BaIrRhO₆ in P312, -1% strain applied along the [0001] axis
functional: DFT (r2SCAN)
density of states within about 0.2 eV of the Fermi level: 0.461 states/eV per atom
energy relative to the unstrained cell: 0.377 meV/atom
uniaxial stress, positive in tension: -0.778 GPa

InB₂P₂Sb in P3m1
functional: HISS
shear modulus (Hill average): 74.55 GPa
Young's modulus (Hill average): 181.0 GPa
elastic constant C11: 196.6 GPa
elastic constant C12: 51.03 GPa
elastic constant C13: 46.94 GPa
elastic constant C33: 275.9 GPa

Li₄BaSb₂ in R3̄m
functional: DFT-PBEsol
elastic constant C13: 9.98 GPa
elastic constant C33: 67.84 GPa
elastic constant C44: 18.34 GPa
Poisson's ratio (Hill average): 0.188
longitudinal speed of sound in a polycrystal: 3.966 km/s
transverse speed of sound in a polycrystal: 2.458 km/s

RhAu in I4₁/amd
functional: PET-OMat-S (machine-learned potential)
remark: without LO-TO splitting
highest zone-center phonon: 186 cm⁻¹

Na2ScBiS4 in P2/m
functional: DFT (r2SCAN)
volume: 22.1 Å³ per atom

Ca2CuO2I in R-3m
functional: hybrid DFT (HSE06)
calculated band gap: 3.64 eV

Ba₃P₂O₂Se₆ in P3̄m1, -0.75% (0001) biaxial strain
functional: DFT-PBEsol
lowest optical phonon at the zone centre (negative if imaginary): -34.09 cm⁻¹

MgSc₂GeO₆ in P3̄m1
functional: GAM
calculated band gap: 0.00 eV

Ti₃Ga₅ in Pmmm
functional: hybrid DFT (HSE06)
formation energy: -0.49 eV per atom

CdGeN2 in I-4m2
functional: LAK
volume: 21.5 Å³ per atom

CsKBrI in R3m, uniaxially strained by +2% along [0001], zero transverse strain
functional: DFT (r2SCAN)
mean distance to the nearest neighbour: 3.523 Å
shortest distance from Br to its first shell of neighbours: 3.429 Å
longest distance from Br to its first shell of neighbours: 3.663 Å

BiPTe2I2 in Pm
functional: HSE06+D3(BJ)
volume: 32.4 Å³ per atom

CdSe in Fm-3m, +1.2% biaxial strain in the (110) plane
functional: vdW-DF-cx
remark: without LO-TO splitting
highest zone-center phonon: 107 cm⁻¹
lab value: unstrained CdSe (wurtzite, P63mc): zone-centre TO phonon = 169.1 cm⁻¹ (A1, Raman)

CaNi₂GaSi in I4mm
functional: LAK
volume: 16.4 Å³ per atom

Mg₄YSc₃Ir₂ in Amm2, -2.25% (010) biaxial strain
functional: DFT (r2SCAN)
strain normal to the (010) plane: 2.441 %

Ba2SnS4 in P21/m
functional: hybrid DFT (HSE06)
calculated band gap: 3.26 eV